Simulation summary

| crystal | symmetry | case | theory | result |
|---|---|---|---|---|
| LaYMo2N6 | Pm | - | DFT-r2SCAN | conduction-band effective mass 0.92 mₑ |
| ordered YAl0.5In0.5O3 | Cm | (100) biaxial strain, ε = -3% | DFT-PBEsol | mean atomic volume 12 A^3/atom |